Formula  Space group  System  Theory  Result
Ca3SiGe5  R3  -  DFT-PBEsol  calculated E_gap 0.00 eV
D022 niobium trialuminide (100) surface  I4/mmm  3.8 Å thick film  DFT-PBE  vacuum work function 3.81 eV